Simulation summary

crystal	space group	functional	result
Hg2Pt3O8	P63/mmc	r2SCAN	formation energy -0.49 eV/atom
K$_{2}$MgZrO$_{4}$	C2/m	r2SCAN, of the electrons alone, at long wavelengths	refractive index 1.838; birefringence 0.130
fluorite-type strontium dichloride	-	r2SCAN+D3	net magnetic moment 0.00 μB/atom
YNbCo$_{2}$Ge$_{2}$Si$_{2}$	Immm	a learned potential, which relaxed it where DFT didn't	volume, as a learned potential alone relaxes it 15.26 Å³ per atom; formation energy, as a learned potential alone relaxes it -0.644 eV per atom; energy above rivals, as a learned potential alone relaxes it 31 meV per atom
BiScKr2F6	Fm-3m	r2SCAN	density 5.30 g/cm³; energy above competing phases 135 meV/atom; cohesive energy 3.78 eV/atom
sodium metatantalate	R3m	r2SCAN+rVV10	net magnetic moment 0.00 μB/atom
Li$_{4}$CuCl$_{3}$	Pm$\bar{3}$m	r2SCAN+rVV10	formation energy -1.34 eV/atom
MoRe2Se4	P-1	r2SCAN+rVV10	calculated band gap 1.27 eV